DFT results

formula  space group  system  theory  conduction-band effective mass [m₀]
Tl3I2Br  P-6m2  -  GLLB-SC  0.31
WMoS4  Pmma  -  optB88-vdW  0.60
In3AlB2N6  Cm  at 5 GPa  r²SCAN  0.25
Lu2AsPO8  I-4m2  -  GGA-PBEsol  0.56